When a Ba_i× center in BaRhBiO6 (P312) (27-site supercell) is calculated with TPSSh, the calculated widest band gap in the vicinity of the Fermi level is 0.765 eV, the calculated HOMO-LUMO energy gap ΔE_HL is 0.000 eV, the net spin magnetic moment per cell is 4 Bohr magnetons and the maximum local spin moment is 0.783 Bohr magnetons. We ran PBE0 on a Rb_Cs center in CsNO2 (P3121) (site fraction 1/9) and found that its calculated widest band gap in the vicinity of the Fermi level is 5.075 eV and its calculated HOMO-LUMO energy gap ΔE_HL is 5.075 eV. In experiments on undoped CdGeAs2 (chalcopyrite, I-42d), the band gap is 0.55 eV. We ran HSEsol on a Zn_Cd center in chalcopyrite CdGeAs2 (site fraction 1/10) and found that its calculated widest band gap in the vicinity of the Fermi level is 0.401 eV and its calculated HOMO-LUMO energy gap ΔE_HL is 0.401 eV. We ran DD-r²SCANH on an Al_In center in CuInCl4 (I-4) (Al doping level: 20%) (remark: doubtful) and found that its calculated widest band gap in the vicinity of the Fermi level is 4.213 eV. We ran HSE06 on a v_Ga× center (next to 3 As and 1 P) in Ga3Al3PAs5 (Pm) (24-site supercell) (remark: doubtful: the moment doesn't fit the electron count, so bands are partly filled on this k-mesh) and found that its calculated widest band gap in the vicinity of the Fermi level is 1.070 eV, its calculated HOMO-LUMO energy gap ΔE_HL is 0.000 eV, its net spin magnetic moment per cell is 1.5 Bohr magnetons and its maximum local spin moment is 0.319 Bohr magnetons. We ran TM on Sr2MoO5 (C2/m) and found that its calculated widest band gap in the vicinity of the Fermi level is 2.586 eV and its calculated HOMO-LUMO energy gap ΔE_HL is 2.586 eV. When a Zr_Hf× center (site 3 of 4) in ordered Hf0.8Zr0.2S0.2Se1.8 (P3m1) (45-site supercell) is calculated with DD-RSH-CAM, the calculated widest band gap in the vicinity of the Fermi level is 1.111 eV and the calculated HOMO-LUMO energy gap ΔE_HL is 1.111 eV. We ran HSE12 on a Hg_Zn× center (site 2 of 2) in MgHg3Zn2S6 (Cm) (36-site supercell) and found that its calculated widest band gap in the vicinity of the Fermi level is 2.104 eV and its calculated HOMO-LUMO energy gap ΔE_HL is 2.104 eV.